Relaxed structures from a DFT study of these cases:
- an N vacancy with added 2 H near the interface of SiO2 on the polar faces of GaN
- an N vacancy near the interface of SiO2 on the polar faces of GaN

They can include metastable forms and reference structures, such as a clean host or a free molecule. Learned potentials proposed many of the starting structures, and made any amorphous part.

A periodic cell (Ga79H8N74O73Si33, charge -1), relaxed in r2SCAN:
267
Lattice="11.4786 0 0 -0.4415 11.4701 0 0.483 -0.349 25.1699" pbc="T T T"
N 2.285 8.877 0.425
N 8.447 7.234 0.49
N 4.582 11.14 0.585
N 9.364 4.21 0.681
N 6.236 4.91 0.73
N 3.209 5.76 0.7
N 0.103 6.507 0.699
N 5.398 8.04 0.67
N 1.873 0.492 0.843
N 0.998 3.498 0.833
N 10.696 9.595 0.809
N 7.707 10.38 0.814
N 10.301 1.221 0.888
N 7.182 1.953 0.879
N 4.095 2.755 0.955
Ga 10.241 7.766 1.24
Ga 4.06 9.376 1.209
Ga 3.708 0.913 1.339
Ga 11.107 4.766 1.347
Ga 8.001 5.463 1.255
Ga 1.866 7.088 1.253
Ga 7.185 8.577 1.312
Ga 1.013 10.12 1.316
Ga 6.745 0.141 1.37
Ga 8.96 2.461 1.426
Ga 2.748 4.027 1.434
Ga 4.983 6.231 1.361
Ga 0.548 1.737 1.494
Ga 5.867 3.214 1.516
Ga 9.438 10.92 1.474
N 8.044 5.525 3.239
N 1.887 7.075 3.226
N 10.239 7.808 3.221
N 4.078 9.348 3.204
N 6.737 0.152 3.325
N 3.67 0.922 3.315
N 11.131 4.751 3.297
N 4.97 6.285 3.297
N 7.174 8.568 3.259
N 1.012 10.101 3.267
N 0.567 1.712 3.407
N 8.934 2.469 3.372
N 5.855 3.22 3.425
N 2.751 4.009 3.362
N 9.399 10.88 3.391
Ga 3.2 5.804 3.949
Ga 0.11 6.55 3.883
Ga 8.494 7.293 3.92
Ga 5.398 8.077 3.913
Ga 2.336 8.84 3.923
Ga 10.727 9.578 3.926
Ga 1.901 0.413 3.952
Ga 10.271 1.202 4.015
Ga 7.176 1.929 4.007
Ga 4.071 2.71 3.998
Ga 0.981 3.509 3.997
Ga 9.363 4.271 3.954
Ga 6.299 5.027 3.972
Ga 7.62 10.348 3.957
Ga 4.532 11.109 3.955
N 0.123 6.545 5.836
N 1.889 0.422 5.893
N 7.161 1.941 5.941
N 4.068 2.723 5.942
N 0.976 3.498 5.924
N 9.362 4.276 5.897
N 6.284 5.029 5.913
N 3.212 5.797 5.891
N 8.498 7.31 5.874
N 5.409 8.073 5.879
N 2.342 8.846 5.877
N 10.738 9.606 5.864
N 7.618 10.355 5.903
N 4.538 11.116 5.915
N 10.267 1.197 5.952
Ga 8.927 2.488 6.541
Ga 11.132 4.779 6.546
Ga 1.878 7.061 6.523
Ga 10.286 7.826 6.488
Ga 7.172 8.579 6.546
Ga 1.014 10.117 6.543
Ga 9.394 10.852 6.538
Ga 6.747 0.153 6.581
Ga 3.643 0.921 6.552
Ga 0.577 1.7 6.556
Ga 5.848 3.244 6.562
Ga 2.736 4.024 6.551
Ga 8.038 5.537 6.566
Ga 4.968 6.298 6.579
Ga 4.1 9.335 6.572
N 10.305 7.854 8.399
N 6.763 0.154 8.541
N 3.644 0.927 8.497
N 0.584 1.69 8.501
N 8.906 2.497 8.463
N 5.841 3.251 8.507
N 2.706 4.035 8.48
N 11.117 4.771 8.484
N 8.011 5.542 8.515
N 4.97 6.291 8.544
N 1.886 7.063 8.451
N 7.18 8.58 8.499
N 4.123 9.335 8.541
N 1.038 10.134 8.489
N 9.399 10.849 8.476
Ga 10.244 1.205 9.019
Ga 4.036 2.757 9.059
Ga 9.346 4.273 9.143
Ga 0.108 6.578 9.117
Ga 8.561 7.327 9.07
Ga 2.316 8.821 9.126
Ga 4.538 11.152 9.136
Ga 1.897 0.426 9.21
Ga 7.163 1.969 9.15
Ga 0.952 3.491 9.165
Ga 3.181 5.799 9.187
Ga 5.458 8.046 9.215
Ga 10.762 9.6 9.158
Ga 7.665 10.333 9.198
Ga 6.263 5.011 9.25
H 8.818 7.451 10.616
N 10.184 1.243 10.897
N 3.959 2.778 10.936
N 0.091 6.597 10.998
N 7.122 1.96 11.103
N 0.873 3.445 11.129
N 9.285 4.292 11.068
N 3.162 5.793 11.105
N 2.339 8.82 11.065
N 10.852 9.682 11.083
N 4.529 11.165 11.13
N 5.442 8.066 11.233
N 7.726 10.301 11.174
N 1.933 0.459 11.261
N 6.156 4.934 11.275
Ga 4.081 9.352 11.468
Ga 6.795 0.157 11.733
Ga 3.726 1.073 11.736
Ga 0.419 1.612 11.662
Ga 8.911 2.473 11.709
Ga 5.678 3.102 11.721
Ga 11.081 4.854 11.653
Ga 9.545 10.937 11.655
Ga 2.657 4.014 11.772
Ga 1.803 7.03 11.81
Ga 1.087 10.094 11.866
Ga 7.904 5.345 11.969
Ga 4.851 6.274 11.957
Ga 10.265 7.901 12.007
Ga 7.174 8.611 12.097
H 7.609 6.989 12.174
O 10.974 0.321 13.171
O 4.846 2.072 13.21
H 2.66 3.932 13.293
H 1.719 7.017 13.33
O 11.111 5.135 13.437
O 6.678 0.039 13.508
O 9.037 2.056 13.477
O 8.416 5.003 13.639
O 1.513 9.799 13.613
O 4.769 6.301 13.793
O 7.116 9.028 13.847
Si 9.878 0.931 14.267
Si 9.827 5.267 14.371
Si 7.018 10.504 14.489
Si 4.922 2.474 14.807
O 8.512 11.145 14.761
O 6.099 3.609 14.889
O 3.23 8.109 14.889
Si 2.407 9.504 14.903
O 3.549 10.672 14.943
Si 3.919 6.662 15.122
O 9.743 6.688 15.204
O 3.467 3.005 15.257
O 2.737 5.544 15.368
O 10.671 1.585 15.517
O 9.948 4.156 15.525
O 5.297 1.278 15.812
O 6.093 10.431 15.83
O 0.948 3.49 15.876
Si 2.46 4.058 15.956
O 7.447 5.757 16.031
Si 4.659 11.155 16.022
Si 10.897 3.055 16.172
Si 6.838 4.24 16.196
O 1.551 9.538 16.266
Si 8.646 6.836 16.373
O 4.799 6.751 16.529
O 8.298 8.424 16.601
O 7.869 3.161 16.824
O 10.538 9.86 16.868
O 5.659 4.416 17.307
O 2.764 4.088 17.523
Si 0.538 9.582 17.493
Si 9.059 9.572 17.47
O 4.085 10.82 17.497
O 10.361 3.005 17.724
O 8.148 10.898 17.705
Si 5.317 5.911 17.841
O 9.196 6.379 17.838
Si 8.783 3.064 18.169
O 0.572 8.172 18.319
O 0.97 10.793 18.505
O 6.663 6.409 18.653
Si 2.814 4.856 18.918
O 4.132 5.807 18.943
Si 4.816 -0.219 19.029
Si 7.972 0.182 19.022
O 8.429 1.722 18.984
Si 8.189 5.924 19.03
O 9.395 9.096 18.994
O 6.386 0.083 19.12
O 8.377 4.312 19.138
O 1.505 5.782 19.137
O 4.025 1.167 19.326
Si 1.018 7.256 19.582
Si 1.18 -0.16 20.031
O 2.897 3.653 19.977
O 3.948 10.024 20.016
O 1.657 1.367 20.294
Si 3.122 2.096 20.307
O 2.278 7.973 20.294
Si 9.448 10.03 20.326
O 8.633 6.6 20.428
O 8.106 10.919 20.358
O 10.656 11.106 20.375
O 11.264 7.035 20.632
Si 2.818 9.342 20.96
O 1.587 10.39 21.053
Si 9.81 7.313 21.277
O 9.594 8.909 21.464
O 3.929 2.209 21.701
O 5.348 0.053 22.312
O 3.228 8.956 22.49
Si 4.827 1.482 22.807
O 9.664 6.733 22.812
O 5.738 8.971 23.383
O 4.911 4.479 23.491
O 11.062 4.591 23.525
O 2.32 5.067 23.538
O 1.099 7.667 23.501
O 6.04 2.246 23.573
O 9.771 2.242 23.595
O 8.352 4.418 23.609
O 6.975 6.582 23.639
O 1.121 1.216 23.716
O 7.781 -0.231 23.775
O 4.278 6.921 23.781
Si 2.261 8.723 23.789
O 8.338 8.656 23.784
Ga 5.595 10.709 23.761
O 9.909 10.678 23.799
Ga 0.75 5.912 23.912
Si 8.531 7.071 23.918
O 1.604 10.219 23.873
O 3.703 1.02 23.953
Si 9.781 3.78 24.028
Ga 6.595 4.018 23.956
Ga 10.854 0.916 24.089
Si 3.77 5.398 24.074
Si 5.733 7.574 24.07
Si 8.442 10.189 24.214
Si 2.299 0.295 24.256
H 7.635 1.574 25.023
H 1.494 3.094 24.98
H 11.13 9.367 24.962
H 4.658 2.435 25.11

A periodic cell (Ga79H8N74O73Si33, charge -1), relaxed in r2SCAN:
267
Lattice="11.4786 0 0 -0.4415 11.4701 0 0.483 -0.349 25.1699" pbc="T T T"
N 2.303 8.885 0.414
N 8.463 7.243 0.501
N 4.605 11.154 0.578
N 9.389 4.22 0.676
N 6.258 4.922 0.72
N 3.231 5.773 0.698
N 0.121 6.515 0.703
N 5.419 8.057 0.667
N 1.898 0.498 0.829
N 1.022 3.509 0.826
N 10.718 9.604 0.805
N 7.732 10.395 0.815
N 10.325 1.223 0.882
N 7.209 1.962 0.867
N 4.124 2.765 0.942
Ga 10.264 7.777 1.248
Ga 4.08 9.39 1.205
Ga 3.732 0.924 1.334
Ga 8.025 5.469 1.261
Ga 1.886 7.099 1.254
Ga 7.207 8.592 1.321
Ga 1.036 10.128 1.315
Ga 6.77 0.153 1.374
Ga 8.988 2.469 1.421
Ga 2.775 4.036 1.425
Ga 11.13 4.775 1.354
Ga 5.009 6.245 1.357
Ga 0.574 1.746 1.483
Ga 5.896 3.226 1.506
Ga 9.464 10.926 1.483
N 8.081 5.537 3.24
N 1.914 7.093 3.225
N 10.268 7.821 3.226
N 4.111 9.362 3.198
N 6.777 0.163 3.327
N 3.703 0.934 3.302
N 2.788 4.026 3.35
N 11.165 4.769 3.301
N 5.008 6.303 3.292
N 7.211 8.581 3.263
N 1.039 10.113 3.265
N 0.603 1.726 3.393
N 8.975 2.48 3.362
N 5.898 3.234 3.412
N 9.436 10.888 3.398
Ga 1.933 0.427 3.946
Ga 3.235 5.824 3.936
Ga 0.138 6.57 3.896
Ga 8.528 7.304 3.931
Ga 5.437 8.097 3.917
Ga 2.37 8.858 3.921
Ga 10.758 9.584 3.948
Ga 4.567 11.125 3.949
Ga 10.311 1.214 4.012
Ga 7.22 1.944 4.003
Ga 4.112 2.724 3.979
Ga 1.019 3.521 3.989
Ga 9.399 4.279 3.958
Ga 6.337 5.041 3.969
Ga 7.659 10.357 3.974
N 1.927 0.437 5.88
N 10.322 1.21 5.94
N 7.222 1.96 5.933
N 4.123 2.742 5.913
N 1.029 3.517 5.91
N 9.409 4.281 5.899
N 6.335 5.049 5.909
N 3.258 5.83 5.873
N 0.152 6.579 5.855
N 8.536 7.315 5.886
N 5.468 8.101 5.883
N 2.386 8.87 5.872
N 10.77 9.603 5.893
N 7.67 10.36 5.922
N 4.581 11.136 5.903
Ga 3.68 0.947 6.533
Ga 5.902 3.258 6.544
Ga 2.797 4.047 6.518
Ga 11.183 4.795 6.532
Ga 1.921 7.088 6.513
Ga 10.295 7.833 6.55
Ga 1.053 10.137 6.548
Ga 6.795 0.173 6.564
Ga 0.624 1.72 6.564
Ga 8.992 2.487 6.556
Ga 8.093 5.543 6.579
Ga 5.019 6.325 6.559
Ga 7.233 8.581 6.587
Ga 4.147 9.358 6.562
Ga 9.447 10.884 6.558
N 2.804 4.077 8.431
N 1.935 7.098 8.444
N 6.82 0.181 8.51
N 3.686 0.968 8.462
N 0.655 1.729 8.491
N 8.998 2.479 8.481
N 5.913 3.268 8.488
N 11.185 4.801 8.461
N 8.081 5.516 8.526
N 5.039 6.339 8.521
N 10.279 7.845 8.499
N 4.174 9.364 8.533
N 1.07 10.155 8.489
N 9.468 10.89 8.492
N 7.26 8.575 8.562
Ga 4.104 2.784 9.03
Ga 10.365 1.23 9.141
Ga 7.24 1.987 9.134
Ga 1.055 3.53 9.14
Ga 9.448 4.241 9.13
Ga 3.253 5.833 9.146
Ga 0.166 6.592 9.085
Ga 2.363 8.862 9.119
Ga 10.795 9.624 9.146
Ga 4.584 11.204 9.086
Ga 1.943 0.466 9.243
Ga 6.305 5.033 9.206
Ga 5.51 8.088 9.214
Ga 7.725 10.374 9.174
Ga 8.558 7.27 9.287
N 4.08 2.85 10.912
N 10.364 1.264 11.017
N 1.058 3.617 11.03
N 0.171 6.653 10.984
N 4.591 11.249 11.038
N 7.202 2.025 11.094
N 9.428 4.256 11.08
N 3.292 5.88 11.054
N 2.399 8.862 11.066
N 10.865 9.655 11.083
N 7.768 10.423 11.115
N 2.019 0.466 11.218
N 6.301 5.058 11.257
N 5.491 8.142 11.268
Ga 4.12 9.469 11.443
Ga 8.163 5.669 11.467
Ga 11.226 4.848 11.609
Ga 6.816 0.258 11.702
Ga 3.76 1.13 11.684
Ga 9.036 2.435 11.734
Ga 5.793 3.195 11.673
Ga 2.779 4.095 11.724
Ga 9.588 10.983 11.69
Ga 1.94 7.072 11.782
Ga 10.516 7.925 11.812
Ga 1.136 10.169 11.842
Ga 4.939 6.332 11.953
Ga 6.987 9.002 12.122
Ga 0.633 1.858 12.189
H 9.695 7.872 13.091
O 4.938 1.982 13.159
H 2.945 4.097 13.24
O 6.042 10.764 13.243
H 1.812 6.917 13.289
O 8.763 1.816 13.448
O 11.091 5.373 13.36
O 8.417 5.461 13.433
O 9.96 11.139 13.463
O 1.338 9.593 13.576
O 4.8 6.357 13.81
O 7.41 8.775 13.885
H 7.656 5.692 13.999
Si 9.55 0.713 14.345
Si 9.875 5.36 14.341
Si 6.869 10.184 14.54
Si 4.892 2.349 14.753
O 6.044 3.525 14.889
Si 2.225 9.398 14.887
O 3.296 10.633 14.935
O 3.114 8.035 14.968
Si 3.871 6.609 15.118
O 7.981 11.227 15.07
O 3.434 2.854 15.247
O 9.819 4.014 15.2
O 2.748 5.419 15.316
O 9.751 6.633 15.343
O 10.45 1.469 15.489
O 5.324 1.087 15.672
O 0.842 3.427 15.73
O 5.763 10.028 15.717
Si 2.388 3.933 15.875
O 7.418 5.644 15.919
Si 10.779 2.969 15.993
Si 4.49 11.004 15.961
Si 6.753 4.139 16.208
O 1.353 9.448 16.24
Si 8.565 6.747 16.433
O 4.75 6.673 16.538
O 8.158 8.309 16.643
O 7.804 3.091 16.816
O 10.358 9.815 16.889
O 5.589 4.337 17.308
O 2.613 3.983 17.463
Si 0.375 9.538 17.486
Si 8.895 9.491 17.502
O 3.995 10.787 17.48
O 10.287 3.072 17.568
O 7.91 10.752 17.731
Si 5.215 5.822 17.855
O 9.084 6.25 17.875
Si 8.754 2.995 18.135
O 0.423 8.136 18.324
O 0.831 10.757 18.478
O 6.573 6.287 18.675
O 8.469 1.618 18.914
Si 2.663 4.76 18.858
O 4.007 5.683 18.914
Si 4.708 -0.226 19.006
Si 7.856 0.13 19.033
O 9.251 9.017 19.016
O 6.265 0.151 19.142
O 1.382 5.73 19.056
Si 8.095 5.804 19.087
O 8.307 4.192 19.158
O 3.879 1.141 19.264
Si 0.93 7.202 19.549
O 2.709 3.577 19.942
Si 1.066 -0.244 20.028
O 3.846 10.013 19.99
O 2.232 7.892 20.217
Si 3.011 2.039 20.302
Si 9.326 9.97 20.337
O 1.569 1.263 20.351
O 7.983 10.863 20.37
O 10.535 11.044 20.36
O 8.568 6.497 20.462
O 11.2 6.985 20.629
Si 2.736 9.266 20.913
O 1.452 10.247 21.008
Si 9.75 7.253 21.286
O 9.497 8.845 21.462
O 3.905 2.184 21.64
O 5.33 0.049 22.306
O 3.192 8.887 22.427
Si 4.819 1.494 22.77
O 9.647 6.71 22.828
O 5.724 8.985 23.373
O 6.048 2.262 23.506
O 4.918 4.489 23.486
O 11.077 4.596 23.514
O 2.332 5.089 23.536
O 1.079 7.684 23.515
O 9.792 2.245 23.591
O 8.364 4.41 23.602
O 6.979 6.589 23.641
O 1.132 1.212 23.703
O 7.796 -0.229 23.762
O 4.29 6.934 23.782
Si 2.27 8.718 23.773
O 8.337 8.659 23.8
O 1.67 10.236 23.837
Ga 5.606 10.727 23.755
O 9.92 10.677 23.781
O 3.706 1.072 23.937
Ga 6.605 4.022 23.946
Ga 0.757 5.92 23.92
Si 8.531 7.075 23.94
Si 9.798 3.784 24.025
Ga 10.868 0.914 24.087
Si 3.783 5.411 24.076
Si 5.742 7.591 24.071
Si 2.322 0.31 24.246
Si 8.457 10.195 24.217
H 7.669 1.577 25.012
H 1.513 3.112 24.972
H 11.147 9.37 24.958
H 4.678 2.44 25.096

A periodic cell (Ga79H8N74O73Si33, net moment 1 μB), relaxed in r2SCAN:
267
Lattice="11.4786 0 0 -0.4415 11.4701 0 0.483 -0.349 25.1699" pbc="T T T"
N 2.28 8.851 0.44
N 8.44 7.205 0.501
N 4.576 11.111 0.592
N 9.362 4.182 0.693
N 6.229 4.884 0.742
N 3.204 5.736 0.709
N 0.1 6.481 0.709
N 5.392 8.015 0.679
N 0.994 3.468 0.842
N 10.69 9.562 0.825
N 7.703 10.353 0.831
N 1.865 0.457 0.855
N 10.297 1.187 0.901
N 7.177 1.923 0.887
N 4.088 2.725 0.962
Ga 10.234 7.734 1.247
Ga 4.054 9.35 1.215
Ga 3.701 0.881 1.338
Ga 7.996 5.434 1.259
Ga 1.861 7.062 1.261
Ga 7.179 8.549 1.317
Ga 1.006 10.087 1.327
Ga 6.738 0.11 1.374
Ga 8.957 2.429 1.425
Ga 2.744 4 1.433
Ga 11.105 4.739 1.35
Ga 4.977 6.207 1.364
Ga 0.545 1.706 1.499
Ga 5.861 3.183 1.514
Ga 9.434 10.887 1.486
N 8.042 5.493 3.25
N 1.88 7.046 3.244
N 10.233 7.774 3.238
N 4.074 9.315 3.219
N 6.734 0.115 3.336
N 3.665 0.886 3.322
N 11.133 4.723 3.306
N 4.964 6.259 3.305
N 7.172 8.534 3.272
N 1.005 10.065 3.286
N 0.567 1.678 3.417
N 8.933 2.431 3.376
N 5.851 3.184 3.426
N 2.75 3.98 3.367
N 9.399 10.84 3.41
Ga 9.365 4.232 3.942
Ga 3.196 5.775 3.949
Ga 0.104 6.521 3.895
Ga 8.49 7.26 3.927
Ga 5.397 8.049 3.92
Ga 2.334 8.81 3.935
Ga 10.724 9.537 3.945
Ga 1.899 0.375 3.957
Ga 10.271 1.164 4.013
Ga 7.173 1.893 3.999
Ga 4.065 2.675 3.992
Ga 0.982 3.476 3.992
Ga 6.29 4.993 3.958
Ga 7.617 10.312 3.966
Ga 4.528 11.076 3.958
N 1.888 0.377 5.908
N 7.159 1.902 5.936
N 4.061 2.685 5.942
N 0.983 3.464 5.924
N 9.373 4.227 5.889
N 6.272 4.992 5.901
N 3.209 5.77 5.899
N 0.115 6.521 5.867
N 8.492 7.268 5.896
N 5.415 8.046 5.898
N 2.342 8.816 5.901
N 10.734 9.552 5.9
N 7.619 10.314 5.924
N 4.536 11.08 5.926
N 10.274 1.15 5.957
Ga 0.584 1.666 6.546
Ga 8.928 2.438 6.517
Ga 5.843 3.205 6.538
Ga 2.74 3.993 6.545
Ga 11.14 4.74 6.532
Ga 8.034 5.474 6.525
Ga 1.879 7.033 6.531
Ga 10.265 7.782 6.527
Ga 9.396 10.811 6.544
Ga 6.743 0.118 6.578
Ga 3.643 0.885 6.553
Ga 4.968 6.27 6.569
Ga 7.175 8.541 6.567
Ga 4.103 9.305 6.584
Ga 1.009 10.078 6.566
N 8.914 2.432 8.442
N 6.761 0.121 8.543
N 3.646 0.892 8.507
N 0.6 1.661 8.496
N 5.835 3.212 8.486
N 2.718 4.014 8.48
N 11.139 4.737 8.477
N 8.011 5.437 8.463
N 4.979 6.274 8.541
N 1.884 7.041 8.471
N 10.249 7.795 8.491
N 1.02 10.09 8.533
N 9.41 10.804 8.493
N 7.203 8.537 8.557
N 4.132 9.306 8.567
Ga 10.266 1.165 8.996
Ga 4.04 2.726 9.049
Ga 7.16 1.942 9.126
Ga 9.377 4.195 9.087
Ga 0.116 6.534 9.105
Ga 8.504 7.198 9.055
Ga 1.904 0.398 9.211
Ga 0.974 3.457 9.156
Ga 6.251 4.968 9.203
Ga 3.195 5.776 9.18
Ga 5.467 8.019 9.239
Ga 2.329 8.796 9.152
Ga 10.743 9.557 9.191
Ga 7.668 10.329 9.213
Ga 4.543 11.126 9.153
H 8.406 6.776 10.668
N 10.239 1.209 10.872
N 3.989 2.783 10.928
N 9.381 4.175 11.015
N 0.103 6.573 10.997
N 7.122 1.989 11.077
N 0.918 3.429 11.13
N 3.205 5.796 11.103
N 2.375 8.812 11.099
N 6.211 4.968 11.242
N 10.835 9.623 11.163
N 7.726 10.413 11.18
N 4.538 11.159 11.156
N 1.948 0.448 11.265
N 5.523 8.06 11.269
Ga 4.13 9.338 11.511
Ga 0.446 1.605 11.671
Ga 8.934 2.404 11.652
Ga 5.7 3.129 11.726
Ga 11.124 4.8 11.65
Ga 8.026 5.306 11.709
Ga 9.551 10.957 11.676
Ga 6.786 0.215 11.751
Ga 3.743 1.083 11.751
Ga 2.697 4.013 11.771
Ga 1.866 7.015 11.825
Ga 1.128 10.101 11.895
Ga 4.902 6.281 11.972
Ga 10.507 7.873 12.022
Ga 7.212 8.757 12.122
H 8.678 7.979 12.264
O 10.98 0.352 13.176
O 4.804 2.127 13.215
H 2.66 3.989 13.289
H 1.699 7.016 13.337
O 9.039 2.087 13.432
O 11.105 5.281 13.393
O 8.43 5.551 13.414
O 6.683 0.205 13.53
O 1.474 9.832 13.65
O 4.776 6.294 13.794
O 6.947 9.153 13.86
Si 9.871 0.977 14.257
Si 9.793 5.433 14.29
Si 6.966 10.628 14.51
O 8.506 11.185 14.737
Si 4.857 2.563 14.809
O 6.069 3.672 14.85
O 3.287 8.186 14.789
Si 2.416 9.547 14.914
O 3.519 10.75 14.96
Si 3.931 6.732 15.106
O 3.401 3.122 15.231
O 9.775 4.159 15.278
O 9.796 6.754 15.26
O 2.716 5.661 15.382
O 10.65 1.673 15.489
O 5.195 1.384 15.845
O 0.839 3.691 15.763
Si 2.382 4.171 15.931
O 6.072 10.592 15.865
O 7.467 5.791 15.975
Si 5.051 -0.214 16.055
Si 10.801 3.194 16.056
Si 6.799 4.3 16.168
O 1.588 9.499 16.29
Si 8.644 6.875 16.389
O 4.804 6.853 16.508
O 8.295 8.46 16.607
O 7.797 3.202 16.804
O 10.565 9.856 16.853
O 5.606 4.499 17.251
O 2.632 4.135 17.507
Si 0.554 9.566 17.505
Si 9.085 9.599 17.469
O 4.054 10.872 17.519
O 10.291 3.204 17.611
O 8.189 10.934 17.681
Si 5.28 5.986 17.818
O 9.165 6.396 17.851
Si 8.737 3.134 18.132
O 0.563 8.151 18.316
O 0.98 10.774 18.521
O 6.628 6.462 18.632
O 8.47 1.762 18.924
Si 2.781 4.877 18.913
O 4.077 5.86 18.888
Si 8.004 0.223 18.991
Si 8.142 5.96 19.038
O 9.416 9.13 18.995
Si 4.844 -0.209 19.053
O 6.417 0.103 19.084
O 8.298 4.345 19.13
O 1.48 5.785 19.221
O 4.065 1.172 19.384
Si 0.997 7.274 19.612
Si 1.207 -0.139 20.038
O 2.963 3.667 19.95
O 3.997 10.01 20.021
O 1.655 1.406 20.249
Si 3.131 2.112 20.319
O 2.247 8.024 20.306
Si 9.458 10.058 20.334
O 8.14 10.982 20.336
O 8.592 6.628 20.433
O 10.695 11.096 20.416
O 11.229 7.077 20.645
Si 2.844 9.369 20.972
O 1.664 10.473 21.072
Si 9.772 7.336 21.287
O 9.537 8.93 21.474
O 3.883 2.212 21.745
O 5.347 0.051 22.306
O 3.234 8.958 22.503
Si 4.807 1.468 22.82
O 9.644 6.727 22.811
O 5.73 8.952 23.389
O 4.913 4.475 23.492
O 11.051 4.575 23.534
O 1.109 7.633 23.501
O 6.018 2.229 23.595
O 9.765 2.216 23.611
O 8.347 4.399 23.624
O 2.315 5.031 23.551
O 6.961 6.556 23.649
O 1.116 1.188 23.73
O 7.773 -0.254 23.791
O 4.259 6.909 23.794
O 8.319 8.63 23.809
Si 2.262 8.696 23.793
O 9.901 10.648 23.816
Ga 5.585 10.692 23.754
Ga 0.749 5.885 23.916
Si 8.517 7.044 23.927
O 1.581 10.182 23.889
O 3.7 0.969 23.97
Si 9.777 3.756 24.037
Ga 6.589 3.999 23.962
Ga 10.848 0.886 24.095
Si 3.764 5.378 24.079
Si 5.721 7.554 24.076
Si 8.434 10.163 24.228
Si 2.288 0.257 24.265
H 7.63 1.541 25.03
H 1.489 3.061 24.989
H 11.125 9.336 24.978
H 4.657 2.404 25.117
